DFT results

compound  space group  case  functional  remark  result
Mo1 Se6 V1 W1  -  neutral Va_Se defect (next to 1 V and 2 W) in a sheet, 27-site supercell  PBEsol  doubtful  work function Φ 5.18 eV
Mo1 Ni2 Pt1  I4/mmm  -  PET-OMat-S (machine-learned potential)  -  atomic volume 13.1 A^3/atom
Zr2TiSn2Se10  P3m1  Sb substituting for Sn (site 1 of 2), 1 in 6  HSE06+D3(BJ)  -  calculated largest Eg near the Fermi energy 0.253 eV; calculated energy gap between occupied and unoccupied states 0.000 eV
La4 Ru1 Zn2  C2/m  -  PBEsol  -  heat of formation -0.23 eV/atom
Al3 Fe1 Ti2  P63/mmc  (10-10) slab, thickness t = 13.1 Å  r²SCAN  doubtful  work function Φ 4.04 eV
1T-niobium(IV) telluride  -  2D slab, layer count 1  PET-OMAD-S (machine-learned potential)  doubtful: it includes the strain energy of another functional's geometry  heat of formation -0.39 eV/atom
Ti6Ga2N  P4/mmm  neutral B interstitial, 36-atom cell  r²SCAN  -  density of states within about 0.4 eV of the Fermi energy 0.900 states/eV per atom
C2 In1 Sb1 V4  P-6m2  Hg_In defect, 1 out of 4  LDA  doubtful: it includes the strain energy of another functional's geometry  substitution energy E_sub 0.14 eV
La2Se3  P21/m  -  HSE06  -  shortest interatomic distance 2.873 Å
Bi8 Ni3 Y4  P-4m2  neutral Ni_i defect, 30-site supercell  PBEsol  -  density of states within about 0.4 eV of the Fermi energy 0.573 states/eV per atom
Al1 N2 Zr4  Cmcm  P_N defect, P doping level: 12.5%  r²SCAN  -  unit-cell parameter a 3.417 Å; b 11.33 Å; lattice parameter c 11.86 Å; ⟨dNN⟩ (dopant site, 6-fold coordination) 2.498 Å; change in average atomic volume 3.457 %
Ir1 Si2 Y2  P4/mbm  (100) slab, thickness t = 9.7 Å  SevenNet-0 (machine-learned potential)  -  surface energy per unit area 1.14 J/m²
Pb2 Se5 Sn4 Te1  P3m1  Au_Sn defect (site 2 of 4), 1 out of 12  LDA  doubtful: it includes the strain energy of another functional's geometry  substitution energy E_sub 1.90 eV
As1 Rh1 Zr1  F-43m  neutral As_Rh defect, 24-site supercell  RS-DDH  -  calculated largest Eg near the Fermi energy 0.575 eV; calculated energy gap between occupied and unoccupied states 0.575 eV
La1 Mg2 Pd1  Cmcm  (110) slab, thickness t = 11.9 Å  HSE06  -  calculated band gap Eg 0.00 eV
cupric molybdate-III  P-1  H_O defect (next to 1 Cu and 2 Mo), H doping level: 6.25%  PBEsol  not the ground state; doubtful: the moment doesn't fit the electron count, so bands are partly filled on this k-mesh  density of states within about 0.4 eV of the Fermi energy 0.287 states/eV per atom; spin polarization ratio near the Fermi energy -34.06 %; total spin moment ms of the cell 2.764 μ_B; largest local spin magnetic moment μ_spin 0.495 μ_B
KTaO3  Pm-3m  Cl substituting for O, 1 in 24  r2SCAN+rVV10  doubtful  substitution energy E_sub 4.32 eV
NiBiAsO5  P-1  Ag substituting for Ni, 1 in 4  r2SCAN+rVV10  -  calculated energy gap between occupied and unoccupied states 0.625 eV
delafossite PdCoO2  R-3m  -  HSE06  doubtful: the average over energy may be far from the value at the Fermi level itself, and can even change the other way  density of states within about 0.4 eV of the Fermi energy 0.078 states/eV per atom
stishovite (silicon(IV) oxide)  P42/mnm  Se_Si defect, 1 out of 8  MS-PBEl  doubtful: it includes the strain energy of another functional's geometry  substitution energy E_sub 8.73 eV
CsRbK4Br6  C2/m  -  LDA  -  electron effective mass 0.36 m0
Ga3 Ge1 Sr4  Pmm2  neutral Vac_Ga defect (site 2 of 3), 32-site supercell  r²SCAN  -  density of states within about 0.4 eV of the Fermi energy 0.656 states/eV per atom
Al5 Cu2  -  (101) slab, thickness ≈ 8 Å, Co substituted for the outermost Cu  AM05  -  magnetization M 0.08 Bohr magnetons per atom
C2 N1 Ti8  C2/m  -  PBEsol+DMFT  -  largest long-lived d-shell local moment in the paramagnetic state 0.132 μ_B; maximum equal-time d-shell moment 1.603 μ_B; mass enhancement m*/m 1.204
PbFe2P4O14  P-1  neutral O vacancy (site 5 of 7), 42-atom cell  HSE06  not the ground state  calculated largest Eg near the Fermi energy 2.428 eV; calculated energy gap between occupied and unoccupied states 2.428 eV; total spin moment ms of the cell 20 μ_B; largest local spin magnetic moment μ_spin 4.245 μ_B
Mo3 Ti1  Cmmm  (010) slab, thickness t = 9.0 Å  PBEsol  doubtful  density of states within about 0.2 eV of the Fermi energy 1.105 states/eV per atom
N3 Sc1 W1  P21/m  -  MS2  doubtful: it includes the strain energy of another functional's geometry  heat of formation -0.97 eV/atom
Au6Ag5Cu  Immm  (001) surface, 18.2 Å film  r2SCAN+rVV10  -  surface energy per unit area 1.35 J/m²
CdZn3Si2O8  Imm2  Ge substituting for Si, 1 in 4  HSE06  -  calculated largest Eg near the Fermi energy 3.269 eV; calculated energy gap between occupied and unoccupied states 3.269 eV
Ca2 P4 Sn1 Zr1  P2/m  -  MACE-MPA-0 (machine-learned potential)  -  bulk modulus B 66 GPa
ordered Ta0.5Nb0.5P  Pc  Si_P defect (next to 1 Nb and 5 Ta), 1 out of 16  r2SCAN+D3(BJ)-ATM  doubtful: it includes the strain energy of another functional's geometry  substitution energy E_sub 1.79 eV
Cd1 Mg2 O6 Sn3  Cm  neutral Vac_O defect (site 3 of 3), pure-element reservoirs, 48-atom supercell  HSE06+D3(BJ)  doubtful: it includes the strain energy of another functional's geometry  formation energy E_f 4.47 eV